Calculated properties

Calculations on Ni5MnS (P4/mmm, no. 123) with r2SCAN yield an average QTAIM atomic volume of Mn of 10.3 Å³, an average QTAIM atomic volume of Ni of 11.4 Å³ and an average QTAIM atomic volume of S of 13.4 Å³.
Calculations on Pt3MnLa2Si4 (P-4m2, no. 115) with r2SCAN yield an average QTAIM atomic volume of La of 20.2 Å³, an average QTAIM atomic volume of Mn of 13.4 Å³, an average QTAIM atomic volume of Pt of 24.2 Å³ and an average QTAIM atomic volume of Si of 14.2 Å³.
With r2SCAN+rVV10, we obtain for C30H34Co2N4O8 (P-1, no. 2) an average QTAIM atomic volume of N of 13.2 Å³, an average QTAIM atomic volume of H of 6.3 Å³, an average QTAIM atomic volume of Co of 9.5 Å³, an average QTAIM atomic volume of C of 9.0 Å³ and an average QTAIM atomic volume of O of 15.3 Å³.
Calculations on CoSbSe (Pmn21) with r2SCAN yield an average QTAIM atomic volume of Co of 12.1 Å³, an average QTAIM atomic volume of Sb of 21.9 Å³ and an average QTAIM atomic volume of Se of 21.7 Å³.
Calculations on ordered Ga0.5Al0.5N (Pmc21, no. 26) with r2SCAN yield an average QTAIM atomic volume of Ga of 9.1 Å³, an average QTAIM atomic volume of Al of 3.8 Å³ and an average QTAIM atomic volume of N of 15.3 Å³.
Calculations on AgTbAs2 (Pnma, no. 62) with r2SCAN yield an average QTAIM atomic volume of Tb of 16.9 Å³, an average QTAIM atomic volume of Ag of 17.8 Å³ and an average QTAIM atomic volume of As of 24.0 Å³.
Calculations on SnRu3Hf2 (P4/mmm, no. 123) with r2SCAN yield an average QTAIM atomic volume of Hf of 12.6 Å³, an average QTAIM atomic volume of Ru of 19.6 Å³ and an average QTAIM atomic volume of Sn of 16.1 Å³.
With r2SCAN, we obtain for Pt5CoAs (P4/mmm, no. 123) an average QTAIM atomic volume of Co of 9.9 Å³, an average QTAIM atomic volume of Pt of 17.2 Å³ and an average QTAIM atomic volume of As of 12.9 Å³.
With r2SCAN+U, we obtain for CrV5P6O24 (P1, no. 1) an average QTAIM atomic volume of Cr of 7.6 Å³, an average QTAIM atomic volume of V of 8.3 Å³, an average QTAIM atomic volume of P of 2.8 Å³ and an average QTAIM atomic volume of O of 14.8 Å³.
Calculations on OsHg2F8 (P-1, no. 2) with r2SCAN yield an average QTAIM atomic volume of Hg of 18.8 Å³, an average QTAIM atomic volume of Os of 11.8 Å³ and an average QTAIM atomic volume of F of 13.8 Å³.
With r2SCAN, we obtain for AlCu3 (Immm, no. 71) an average QTAIM atomic volume of Cu of 13.7 Å³ and an average QTAIM atomic volume of Al of 7.1 Å³.
Calculations on PmScS3 (Pnma) with r2SCAN yield an average QTAIM atomic volume of Pm of 18.3 Å³, an average QTAIM atomic volume of Sc of 9.9 Å³ and an average QTAIM atomic volume of S of 27.4 Å³.
Calculations on Zr6IrZn (R-3) with r2SCAN yield an average QTAIM atomic volume of Zr of 18.4 Å³, an average QTAIM atomic volume of Ir of 30.2 Å³ and an average QTAIM atomic volume of Zn of 23.2 Å³.
Calculations on C20H14Br2 (P21/c, no. 14) with r2SCAN+rVV10 yield an average QTAIM atomic volume of C of 10.1 Å³, an average QTAIM atomic volume of H of 6.4 Å³ and an average QTAIM atomic volume of Br of 35.9 Å³.
Calculations on BaPdSe2O6 (C2/c, no. 15) with r2SCAN yield an average QTAIM atomic volume of Ba of 25.6 Å³, an average QTAIM atomic volume of Pd of 18.0 Å³, an average QTAIM atomic volume of Se of 15.6 Å³ and an average QTAIM atomic volume of O of 16.1 Å³.
Calculations on In2Ti2Mg (P4/mbm, no. 127) with r2SCAN yield an average QTAIM atomic volume of Mg of 9.7 Å³, an average QTAIM atomic volume of Ti of 15.1 Å³ and an average QTAIM atomic volume of In of 32.0 Å³.
Calculations on Ta2VTe6 (C2/m) with r2SCAN+rVV10 yield an average QTAIM atomic volume of Ta of 15.6 Å³, an average QTAIM atomic volume of V of 12.1 Å³ and an average QTAIM atomic volume of Te of 34.1 Å³.
Calculations on La6Mg3Zn (P21/m) with r2SCAN yield an average QTAIM atomic volume of La of 33.1 Å³, an average QTAIM atomic volume of Mg of 28.0 Å³ and an average QTAIM atomic volume of Zn of 30.8 Å³.
With r2SCAN+rVV10, we obtain for La4Sr2P3O2 (I4/mmm, no. 139) an average QTAIM atomic volume of Sr of 21.3 Å³, an average QTAIM atomic volume of La of 22.1 Å³, an average QTAIM atomic volume of P of 38.5 Å³ and an average QTAIM atomic volume of O of 13.7 Å³.
Calculations on NpCuBa2S5 (Cmc21, no. 36) with r2SCAN+rVV10 yield an average QTAIM atomic volume of Ba of 25.8 Å³, an average QTAIM atomic volume of Cu of 13.4 Å³, an average QTAIM atomic volume of Np of 18.6 Å³ and an average QTAIM atomic volume of S of 28.8 Å³.
With r2SCAN, we obtain for Pd8TeSe2 (C2/m, no. 12) an average QTAIM atomic volume of Pd of 16.6 Å³, an average QTAIM atomic volume of Te of 19.6 Å³ and an average QTAIM atomic volume of Se of 16.0 Å³.
With r2SCAN+rVV10, we obtain for C2H12F5N6Sb (C2/m, no. 12) an average QTAIM atomic volume of Sb of 20.1 Å³, an average QTAIM atomic volume of C of 4.3 Å³, an average QTAIM atomic volume of N of 17.3 Å³, an average QTAIM atomic volume of H of 2.6 Å³ and an average QTAIM atomic volume of F of 15.3 Å³.
Calculations on C9H14N2O2S2 (P-1, no. 2) with r2SCAN+rVV10 yield an average QTAIM atomic volume of C of 8.1 Å³, an average QTAIM atomic volume of H of 6.3 Å³, an average QTAIM atomic volume of O of 15.7 Å³, an average QTAIM atomic volume of N of 10.6 Å³ and an average QTAIM atomic volume of S of 32.2 Å³.
With r2SCAN+rVV10, we obtain for C20H20AgF6N4P (I-4, no. 82) an average QTAIM atomic volume of Ag of 23.4 Å³, an average QTAIM atomic volume of C of 11.1 Å³, an average QTAIM atomic volume of P of 2.1 Å³, an average QTAIM atomic volume of N of 14.5 Å³, an average QTAIM atomic volume of H of 6.4 Å³ and an average QTAIM atomic volume of F of 14.8 Å³.